DFT-r2SCAN predicts that Sr_Ga in zincblende gallium arsenide (charge -1, Sr relaxed off the site) has a displacement of Sr from the lattice site of 0.64 Å.